Computed values

When Zn(Ga)–Cd(Ga) in wurtzite GaN (P6_3mc, #186) (charge -1, spin 1/2, about C1 symmetry, nucleus: Ga with 4 N at 1.92 to 1.96 Å, 3.54 Å from the atom with the most spin) is calculated with DD-PBE0 on HSE06 geometries (remark: the isotropic part lacks core polarization), the A_iso(⁶⁹Ga) is -21.8 MHz and the dipolar hyperfine coupling T(⁶⁹Ga) (A∥ = A_iso + 2T) is 0.44 MHz.